- tetragonal InMg$_3$ [#139]: r²SCAN, with faces that a learned potential relaxed and DFT didn't nanoparticle formation energy ΔE$_f$ at a size of 5 nm, using slab models relaxed only with a machine-learned interatomic potential 0.015 eV/atom
- tetragonal Al$_4$Ca [#139]: r²SCAN, with faces that a learned potential relaxed and DFT didn't nanoparticle formation energy ΔE$_f$ at a size of 5 nm, using slab models relaxed only with a machine-learned interatomic potential -0.071 eV/atom
- Li3CoNi3Al7 [R3m]: r²SCAN, with faces that a learned potential relaxed and DFT didn't nanoparticle formation energy ΔE$_f$ at a size of 5 nm, using slab models relaxed only with a machine-learned interatomic potential -0.315 eV/atom
- hexagonal GaZnLi [#187]: r²SCAN, with faces that a learned potential relaxed and DFT didn't nanoparticle formation energy ΔE$_f$ at a size of 5 nm, using slab models relaxed only with a machine-learned interatomic potential -0.128 eV/atom
- tetragonal Cu$_2$SrAs$_2$ [#129], face: (0 0 1): r²SCAN, with faces that a learned potential relaxed and DFT didn't nanoparticle formation energy ΔE$_f$ at a size of 5 nm, using slab models relaxed only with a machine-learned interatomic potential -0.472 eV/atom